DFT results

## Ba₇Pd₅ (#12)
PBEsol results
logarithmic mean energy of the phonons that couple: 5.3 meV
product of λ and the phonons' mean square energy: 12 meV²

## SmPtGe (#62)
PBEsol results
logarithmic mean energy of the phonons that couple: 10.9 meV
London penetration depth without defects: 67 nm
coherence length without defects: 279 nm
spread of the superconducting gap over the Fermi surface: 38 %
product of λ and the phonons' mean square energy: 87 meV²